We ran r2SCAN on Cs2PoO3 in P63 and found that its volume is 27.1 Å³ per atom.